formula  symmetry  case  functional  remark  substitutional energy [eV]
PdTe4  Pmna  Se substituting for Te (4-fold site), 1 in 32  r²SCAN+D3(BJ)  -  0.13
ordered Cd0.4Zn0.6S0.2Se0.8  R3m, No. 160  Cd-site In (next to 3 S and 1 Se), substituted fraction x = 1/8  GGA-PBEsol  -  1.01
LiHAlPO5  P-1  Ge substituting for P, 1 in 4  PET-OMat-S (machine-learned potential)  -  4.80
D022 titanium trialuminide  -  Al-site Ru (site 2 of 2), substituted fraction x = 1/27  optPBE-vdW  doubtful: it includes the strain energy of another functional's geometry  0.33
Sr7H12Cl2  P-6, No. 174  Sr-site K (3-fold site), substituted fraction x = 1/14  r²SCAN  -  3.83
YIrZn  P31m, No. 157  Y-site Sc, substituted fraction x = 1/9  GGA-PBEsol  -  0.11
MoSi2-type Au2Al  I4/mmm, No. 139  Al-site Li, substituted fraction x = 1/9  PET-OMat-S (machine-learned potential)  -  -0.71
GaAl2PSb2  Cm  As substituting for P, 1 in 6  LDA  doubtful: it includes the strain energy of another functional's geometry  0.16
alpha-La2W2O9  -  La-site Pb (site 2 of 2), substituted fraction x = 1/4  rev-vdW-DF2  doubtful: it includes the strain energy of another functional's geometry  7.90
Zr3O  P6_322, No. 182  Zr-site Pd, substituted fraction x = 1/18  GGA-PBEsol  -  0.52
MgAu14Cu  P4/mmm, No. 123  Au-site Zn (site 4 of 5), substituted fraction x = 1/28  HSE  -  -0.33
PtCu3  Pm-3m, No. 221  Pt-site Nb, substituted fraction x = 1/8  AM05  doubtful: it includes the strain energy of another functional's geometry  1.41